NiRh2Al5 (Pmm2)
functional: PW91
DOS within ~0.2 eV of EF: 0.391 states/eV per atom